DFT results

## Cd4HgS2Se3 [No. 8], neutral interstitial Se, 30-atom simulation cell, with respect to the elemental phases
HSE results
remark: doubtful: it includes the strain energy of another functional's geometry
E_form: 1.79 eV